bare amorphous HfO2, Hf atom (in Cl3Hf; bonded to 3 Cl, and to 2 O of the surface) of reacted HfCl4 (split into Cl3Hf (on Hf and O) and Cl (on Hf)), coverage 0.84 per nm²
functional: r2SCAN ΔSCF on r2SCAN+rVV10 geometries
remark: not checked against measurements; one small patch, and a learned potential made the glass; other products may be lower; less sure for a transition metal in a compound
ΔEB(Hf 4f7/2) relative to Hf bound to 4 Cl in HfCl4(g): -1.94 eV
Hf 4f7/2 CLS in the initial-state approximation, relative to Hf bonded to 4 Cl in an isolated HfCl4 molecule: -0.81 eV
final-state component ΔE_final of the Hf 4f7/2 shift from Hf bonded to 4 Cl in HfCl4 gas: -1.13 eV

clean W(110) surface, Hf atom (bonded to 3 N and C, and to 3 W of the surface) of intact adsorbed HfCp(NMe2)3, surface concentration Γ = 0.88 nm⁻²
functional: RPBE ΔSCF on r2SCAN+rVV10 geometries
remark: not checked against measurements; partly dissociated, with a bond stretched by over 18%; less sure for a transition metal in a compound
core-level Hf 4f7/2 binding-energy shift (relative to Hf bonded to 3 N and 5 C in gaseous HfCp(NMe2)3, after adding the adsorbate-free surface's work function): -0.64 eV